{"compound": "TaMoTe4", "space_group": "Pmn21", "method": "r2SCAN+D4", "ρ [g/cm3]": 8.31, "decomposition energy (negative if stable) [meV atom⁻¹]": 5, "density of states at the Fermi energy [per eV per atom]": 0.30}
{"compound": "Na2SnP2O8", "space_group": "P-3, no. 147", "method": "DFT-r2SCAN", "V/N [Å3/atom]": 13.3}
{"compound": "WPt3", "space_group": "C2/m", "system": "(001) surface", "method": "DFT-r2SCAN", "workfunction [eV]": 5.36}
{"compound": "Sn4Cu5Ni2Sb4", "space_group": "P-3m1, no. 164", "method": "DFT-r2SCAN", "E_f [eV per atom]": -0.04}
{"compound": "AlCu3", "space_group": "Pmmn, no. 59", "method": "r2SCAN+rVV10", "shear modulus of elasticity [GPa]": 55, "tensile modulus [GPa]": 148, "measured": "AlCu3 (bcc, Im-3m): Young's modulus = 81.4 GPa (polycrystal, 873 K)"}
{"compound": "paratellurite (tellurium(IV) oxide)", "method": "DFT-HSE06", "net spin moment [Bohr magnetons per atom]": 0.00}
{"compound": "Li2ZrO3", "space_group": "Fddd", "method": "DFT-r2SCAN", "electron self-trapping energy [eV]": 0.77, "electron polaron level depth (E_CBM − ε_pol) [eV]": 2.20, "Zr-centered electron polaron level depth [eV]": 2.20}
{"compound": "Cu2SbTe2", "space_group": "Pnma", "system": "(001) surface, slab: large", "method": "DFT-r2SCAN", "fluorine adsorption energy calculated with the r²SCAN functional [eV]": 0.29}
{"compound": "TiZnCs2Te4", "space_group": "Fddd, no. 70", "method": "DFT-HSE06", "calculated Eg^dir [eV]": 2.13, "calculated Eg (with SOC) [eV]": 2.02}
{"compound": "Zr2Cr2GeO12", "space_group": "Pbcn, no. 60", "method": "DFT-HSE06", "calculated Eg^dir [eV]": 3.42}
{"compound": "LaCo2Al9", "space_group": "P6/mmm", "system": "(11-20) surface, no spin", "method": "DFT-r2SCAN", "γ_surf [J m-2]": 1.50}
{"compound": "Mg4Bi2O9", "space_group": "P-3c1, no. 165", "method": "DFT-HSE06", "calculated Eg^dir [eV]": 2.85, "calculated Eg (with SOC) [eV]": 2.87}